Calculated properties

According to r²SCAN, K2FeC4O4 [Fddd] has a vibrational free energy (50 K) of 88 meV/atom, a vibrational free energy (100 K) of 84 meV/atom, a vibrational free energy (200 K) of 69 meV/atom, a vibrational free energy (298 K) of 46 meV/atom, a vibrational free energy (600 K) of -58 meV/atom and a vibrational free energy (1000 K) of -247 meV/atom. According to r²SCAN, La3SbO7 [Cmcm] has a vibrational free energy (50 K) of 56 meV/atom, a vibrational free energy (100 K) of 54 meV/atom, a vibrational free energy (200 K) of 42 meV/atom, a vibrational free energy (298 K) of 22 meV/atom, a vibrational free energy (600 K) of -78 meV/atom and a vibrational free energy (1000 K) of -267 meV/atom.